CdAl4As4Se [Cm], temperature: 300 | r²SCAN+rVV10 | phonon thermal conductivity κ_ph in the direction where it is highest, from the Boltzmann equation with r2SCAN at 300 K: 14.13 W/m·K | isotopically pure average lattice thermal conductivity at 300 K (r2SCAN, BTE): 11.01 W/m·K | proportion of heat-carrying phonon scattering due to four-phonon interactions in an r2SCAN BTE calculation at 300 K: 13.0 % | mean free path above which phonons carry half of the heat at 300 K (Boltzmann transport, r²SCAN): 136.6 nm | lattice thermal conductivity κ_a at 300 K from r2SCAN BTE calculations: 9.33 W/m·K | component of the lattice thermal conductivity tensor along b at 300 K (DFT-r2SCAN, BTE): 14.13 W/m·K
diniobium pentoxide [Pmmn] | r²SCAN | phonon thermal conductivity κ_ph in the direction where it is highest, from the Boltzmann equation with r2SCAN at 300 K: 10.72 W/m·K
MgBe2Te3 [Cmc21], temperature: 300 | r²SCAN | phonon thermal conductivity κ_ph in the direction where it is highest, from the Boltzmann equation with r2SCAN at 300 K: 18.43 W/m·K | isotopically pure average lattice thermal conductivity at 300 K (r2SCAN, BTE): 20.52 W/m·K | proportion of heat-carrying phonon scattering due to four-phonon interactions in an r2SCAN BTE calculation at 300 K: 11.6 % | mean free path above which phonons carry half of the heat at 300 K (Boltzmann transport, r²SCAN): 121.5 nm | lattice thermal conductivity κ_a at 300 K from r2SCAN BTE calculations: 15.60 W/m·K | component of the lattice thermal conductivity tensor along b at 300 K (DFT-r2SCAN, BTE): 17.18 W/m·K
layered perovskite Ca3Ti2O7 | r²SCAN | phonon thermal conductivity κ_ph in the direction where it is highest, from the Boltzmann equation with r2SCAN at 300 K: 3.62 W/m·K
MgGa2Te4 [I-4], temperature: 300 | r²SCAN+rVV10 | phonon thermal conductivity κ_ph in the direction where it is highest, from the Boltzmann equation with r2SCAN at 300 K: 5.06 W/m·K | isotopically pure average lattice thermal conductivity at 300 K (r2SCAN, BTE): 4.23 W/m·K | proportion of heat-carrying phonon scattering due to four-phonon interactions in an r2SCAN BTE calculation at 300 K: 8.0 % | mean free path above which phonons carry half of the heat at 300 K (Boltzmann transport, r²SCAN): 76.5 nm | lattice thermal conductivity κ_a at 300 K from r2SCAN BTE calculations: 3.68 W/m·K | component of the lattice thermal conductivity tensor along b at 300 K (DFT-r2SCAN, BTE): 3.68 W/m·K
BeCdSi2P4 [I-4] | r²SCAN | phonon thermal conductivity κ_ph in the direction where it is highest, from the Boltzmann equation with r2SCAN at 300 K: 20.56 W/m·K
germanium(IV) sulfate [C2/c] | r²SCAN+rVV10 | phonon thermal conductivity κ_ph in the direction where it is highest, from the Boltzmann equation with r2SCAN at 300 K: 6.69 W/m·K
Mg2HgCdTe4 [I-42m] | r²SCAN+rVV10 | phonon thermal conductivity κ_ph in the direction where it is highest, from the Boltzmann equation with r2SCAN at 300 K: 1.81 W/m·K